Computed values

With r2SCAN+rVV10, we obtain for ScAlCO (space group P3m1, #156) a ρ of 3.59 g/cm³, a signed distance to the hull of all other phases (positive above) of 11 meV per atom and a cohesive energy per atom of 6.58 eV atom⁻¹.

Calculations on TcPt3B (space group P3m1, #156) with r2SCAN yield a ρ of 17.10 g/cm³, a signed distance to the hull of all other phases (positive above) of 185 meV per atom, a cohesive energy per atom of 5.98 eV atom⁻¹ and a density of states at the Fermi level of 0.70 per eV per atom.

With r2SCAN, we obtain for Pa2As3Se (space group P4/nmm, #129) a ρ of 9.49 g/cm³, a signed distance to the hull of all other phases (positive above) of 19 meV per atom, a cohesive energy per atom of 5.17 eV atom⁻¹ and a density of states at the Fermi level of 0.48 per eV per atom.

With r2SCAN, we obtain for PbUO4 (space group R-3m) a ρ of 10.01 g/cm³, a signed distance to the hull of all other phases (positive above) of 17 meV per atom and a cohesive energy per atom of 5.93 eV atom⁻¹.